- rubidium mercury sulfide Rb2Hg7S8 [P-3m1]: r2SCAN+rVV10 cell volume per atom 26.2 Å³ per atom
- TlAlSiO4 [Pnma]: a fit to the RPA's screening (on r2SCAN's bands) range-separation parameter 1.29 Å⁻¹